{"compound": "gaseous SbCl2(NEtMe)", "system": "name: dichloro(ethylmethylamido)antimony", "method": "G0W0@ωB97X-D3(BJ)//ωB97X-D3(BJ)", "remark": "not checked against measurements", "vertical ionization energy from occupied level 2 (counted from the HOMO, degenerate levels as one) [eV]": 10.2, "vertical ionization energy from occupied level 3 (counted from the HOMO, degenerate levels as one) [eV]": 11.2, "vertical ionization energy from occupied level 4 (counted from the HOMO, degenerate levels as one) [eV]": 11.6, "vertical ionization energy from occupied level 5 (counted from the HOMO, degenerate levels as one) [eV]": 12.3, "vertical ionization energy from occupied level 6 (counted from the HOMO, degenerate levels as one) [eV]": 12.7, "vertical ionization energy from occupied level 7 (counted from the HOMO, degenerate levels as one) [eV]": 13.0}
{"compound": "rutile TiO₂", "system": "Hg at the Ti position (Hg_{Ti}), N↑ − N↓ equivalent to 1 μB at q = -1 and 0 μB at q = -2", "method": "hybrid DFT (HSE06)", "remark": "one charge is never the lowest (negative U); depends on the cell's size; the host also self-traps holes; such barriers missed their lab check, and real ones can be far lower", "height of the crossing point above the initial-state minimum in the configuration coordinate diagram, hole capture at q = -2 [eV]": 0.00, "Marcus barrier for valence-band hole capture by the -2 charge state [eV]": 0.01}
{"compound": "adsorbate-free Cu(110) surface", "system": "ordered monolayer of the phosphonic acid C18H39O3P (R-PO(OH)2 → RPO3H* + ½ H2, R = octadecyl), packing density 3.72 molecules/nm², 1 per supercell", "method": "BEEF-vdW on rev-vdW-DF2 geometries", "remark": "not checked against measurements; a thicker slab binds a little more weakly", "reaction energy per molecule relative to the uncoated surface and gas-phase molecules (negative = favorable) [eV]": -2.50}
{"compound": "dissociation step *CHCHCCHC → *CHCCHC + *CH on the (100) facet of Ir", "method": "harmonic transition-state theory on rev-vdW-DF2", "remark": "this method missed its lab check on barriers", "log₁₀ of the forward rate constant kf (s⁻¹) at 200 °C": 0.4, "log₁₀ of the forward rate constant kf (s⁻¹) at 300 °C": 2.7, "log₁₀ of the forward rate constant kf (s⁻¹) at 400 °C": 4.2, "lg(k_rev/s⁻¹) at 300 °C, site-normalised, unit coverages": -1.8}
{"compound": "underdense amorphous InGaZnO₄ of density 4.75 g/cm³", "system": "O atom (neighbours Ga at 1.81 Å (which has 4 O), In at 2.12 Å (6 O), In at 2.15 Å (6 O); 1.58 Å from the defect) at an O vacancy (charge +2; the missing O was bonded to 3 In and 1 Ga; nearest metals In at 2.0 Å, Ga at 2.2 Å, In at 2.4 Å, In at 2.8 Å and Zn at 3.5 Å)", "method": "LAK with a full core hole on r²SCAN geometries", "remark": "such values missed their lab check; a learned potential made the glass", "change in oxygen K-edge X-ray absorption onset energy from that of the same atom without the defect [eV]": -0.45, "O K-edge absorption centroid shift relative to the same atom without the defect [eV]": 0.02}
{"compound": "monoclinic HfO₂", "space_group": "No. 14", "system": "Sr at the Hf position neighboring Ti at the Hf position (Sr_{Hf}–Ti_{Hf}), charge -1, spin 1/2, about C1 symmetry, nucleus: O with 3 Hf at 2.05 to 2.12 Å, 2.68 Å from the atom with the most spin", "method": "DD-PBE0 on HSE06 geometries", "remark": "this charge is never the stable one", "isotropic part of the ¹⁷O hyperfine tensor [MHz]": -5.45, "¹⁷O anisotropic HFCC A_aniso (A∥ = A_iso + 2A_aniso) [MHz]": -4.28, "∫(ρ↑ − ρ↓) dV over the atom's Voronoi cell [electrons]": 0.024}
{"compound": "interstitial O near the interface of GeO2 on Ge(001)", "system": "7.6 Å into the Ge from interface 1, bonded to 2 Ge at charge 0, Fermi level at the VBM of Ge, against O2 molecules", "method": "hybrid DFT (HSE06)", "remark": "one site in one model; not converged with the cell's size; not checked against measurements", "formation energy (q = 0) [eV]": -1.37}
{"compound": "gaseous GaH3(OMe2)", "system": "name: (dimethyl ether)trihydridogallium", "method": "G0W0@ωB97X-D3(BJ)//ωB97X-D3(BJ)", "remark": "not checked against measurements", "vertical ionization energy from occupied level 2 (counted from the HOMO, degenerate levels as one) [eV]": 11.8, "vertical ionization energy from occupied level 3 (counted from the HOMO, degenerate levels as one) [eV]": 13.2, "vertical ionization energy from occupied level 4 (counted from the HOMO, degenerate levels as one) [eV]": 14.6, "vertical ionization energy from occupied level 5 (counted from the HOMO, degenerate levels as one) [eV]": 14.7, "vertical ionization energy from occupied level 6 (counted from the HOMO, degenerate levels as one) [eV]": 15.2, "vertical ionization energy from occupied level 7 (counted from the HOMO, degenerate levels as one) [eV]": 17.4}